Calculated properties

Task: estimate the HSE06 ΔSCF on r2SCAN+rVV10 geometries result for a surface O atom (bonded to H and Al, and to B of the adsorbate; 0.2 Å below the adsorbate-free surface's top heavy atom) beside intact adsorbed BF3 on amorphous Al2O3 surface with OH at an areal density of 7.2 nm⁻² (coverage = 0.90/nm2) (remark: its lab check passed, but had no case like this; one small patch, and a learned potential made the glass; the surface is metastable, as it has a lower form; a bond of the surface opens).
Answer: O 1s binding energy (referenced to the vacuum level of the adsorbate-free surface, calibrated to one measured line) 539.03 eV and O 1s binding energy shift relative to the substrate peak 3.03 eV

Task: estimate the r2SCAN ΔSCF on r2SCAN+rVV10 geometries result for a surface O atom (bonded to Si, and to Sn of the adsorbate; level with the adsorbate-free surface's top heavy atom) beside reacted Sn(iPr)(NMe2)3 (turned into C9H27N3Sn (with H2 from the slab, on O)) on hydroxylated α-cristobalite SiO2(101) (single silanols, 4.9 OH/nm²) (coverage = 0.61/nm2) (remark: its lab check passed, but had no case like this; other products may be lower).
Answer: O 1s binding energy (referenced to the vacuum level of the adsorbate-free surface, calibrated to one measured line) 536.30 eV, O 1s binding energy shift relative to the substrate peak -1.67 eV, ΔBE_initial(O 1s) vs. substrate peak -0.94 eV and core-hole screening contribution to the O 1s BE shift relative to the substrate signal -0.73 eV

Task: estimate the HSE06 ΔSCF on r2SCAN+rVV10 geometries result for a surface O atom (bonded to 3 Hf; 3.2 Å below the adsorbate-free surface's top heavy atom; one of 2 alike) beside intact adsorbed SiMe3(NMe2) on monoclinic HfO2(-111) fluorinated to 18.3 F atoms/nm² (coverage = 0.76/nm2) (remark: its lab check passed, but had no case like this; the surface is metastable, as it has a lower form; a bond of the surface opens).
Answer: O 1s binding energy (referenced to the vacuum level of the adsorbate-free surface, calibrated to one measured line) 537.66 eV and O 1s binding energy shift relative to the substrate peak -0.29 eV